Calculated properties

With ωB97M-V/SMD//B3LYP-D4 with 12 explicit outer waters, we obtain for [RuF2(H2O)4]⁺ in aqueous solution (octahedral, doublet) a total IAO charge of the explicit outer hydration shell of 0.50 e.

With ωB97M-V/SMD//B3LYP-D4 with 12 explicit outer waters, we obtain for the aqueous [Ce(HO2)(H2O)6]²⁺ ion (square antiprismatic, doublet, ligand bound by 1 O and 1 OH, protonated at coordinated O; ligand, in any protonation state: peroxide) a total IAO charge of the explicit outer hydration shell of 0.57 e.

With ωB97M-V/SMD//B3LYP-D4 with 12 explicit outer waters, we obtain for aqueous [Zr(C2H4NO2)(OH)3(H2O)] (octahedral, singlet, ligand bound by 1 O on N and 1 carbonyl O, protonated at amide N; ligand, in any protonation state: acetohydroxamate) a total IAO charge of the explicit outer hydration shell of 0.03 e.

Calculations on [Ce(SO4)2(H2O)5](aq) (capped square antiprismatic, singlet, ligand bound by 4 sulfuryl O; ligand, in any protonation state: sulfate) with ωB97M-V/SMD//B3LYP-D4 with 12 explicit outer waters yield a total IAO charge of the explicit outer hydration shell of 0.34 e.

Calculations on [Ni(C2H8N2)(OH)(H2O)3]⁺ in aqueous solution (octahedral, triplet, ligand bound by 2 amine N; ligand, in any protonation state: ethylenediamine) with ωB97M-V/SMD//B3LYP-D4 with 12 explicit outer waters yield a total IAO charge of the explicit outer hydration shell of 0.03 e.

Calculations on [Sn(C2H4O7P2)(H2O)2]2- (solvent: water) (seesaw, singlet, ligand bound by 2 phosphoryl O, protonated at alcohol O; ligand, in any protonation state: 1-hydroxyethane-1,1-diphosphonate) with ωB97M-V/SMD//B3LYP-D4 with 12 explicit outer waters yield a total IAO charge of the explicit outer hydration shell of -0.52 e.

With ωB97M-V/SMD//B3LYP-D4 with 12 explicit outer waters, we obtain for the aqueous [Ga(NCS)(H2O)5]²⁺ ion (octahedral, singlet, ligand bound by 1 N; ligand, in any protonation state: thiocyanate) a total IAO charge of the explicit outer hydration shell of 0.70 e.

With ωB97M-V/SMD//B3LYP-D4 with 12 explicit outer waters, we obtain for [Cu(C6H4NO2)(H2O)4]⁺ in aqueous solution (octahedral, doublet, ligand bound by 1 carboxyl O and 1 ring N; ligand, in any protonation state: picolinate) a total IAO charge of the explicit outer hydration shell of 0.34 e.

With ωB97M-V/SMD//B3LYP-D4 with 12 explicit outer waters, we obtain for the [Zr(C3H2O4)(OH)3(H2O)]⁻ anion in water (octahedral, singlet, ligand bound by 2 carboxyl O; ligand, in any protonation state: malonate) a total IAO charge of the explicit outer hydration shell of -0.14 e.

Calculations on the aqueous [Fe(NH3)3(H2O)3]²⁺ ion (octahedral, quintet) with ωB97M-V/SMD//B3LYP-D4 with 12 explicit outer waters yield a total IAO charge of the explicit outer hydration shell of 0.35 e.

Calculations on the [ZrF5(H2O)]⁻ anion in water (octahedral, singlet) with ωB97M-V/SMD//B3LYP-D4 with 12 explicit outer waters yield a total IAO charge of the explicit outer hydration shell of -0.03 e.

With ωB97M-V/SMD//B3LYP-D4 with 12 explicit outer waters, we obtain for aqueous [Sc(NH3)(OH)(H2O)4]²⁺ (octahedral, singlet) a total IAO charge of the explicit outer hydration shell of 0.61 e.

Calculations on [Mg(SO4)(H2O)5](aq) (octahedral, singlet, ligand bound by 1 sulfuryl O; ligand, in any protonation state: sulfate) with ωB97M-V/SMD//B3LYP-D4 with 12 explicit outer waters yield a total IAO charge of the explicit outer hydration shell of 0.12 e.

Calculations on [Sr(C3H2O4)(H2O)6](aq) (square antiprismatic, singlet, ligand bound by 2 carboxyl O; ligand, in any protonation state: malonate) with ωB97M-V/SMD//B3LYP-D4 with 12 explicit outer waters yield a total IAO charge of the explicit outer hydration shell of 0.00 e.

With ωB97M-V/SMD//B3LYP-D4 with 12 explicit outer waters, we obtain for [Ru(C2H6O7P2)(H2O)4]⁺ in aqueous solution (octahedral, doublet, ligand bound by 2 phosphoryl O, protonated at alcohol O and phosphoryl O ×2; ligand, in any protonation state: 1-hydroxyethane-1,1-diphosphonate) a total IAO charge of the explicit outer hydration shell of 0.60 e.

With ωB97M-V/SMD//B3LYP-D4 with 12 explicit outer waters, we obtain for aqueous [NbO(O2)2(H2O)2]⁻ (roughly pentagonal bipyramidal, singlet, ligand bound by 4 O; ligand, in any protonation state: peroxide) a total IAO charge of the explicit outer hydration shell of -0.15 e.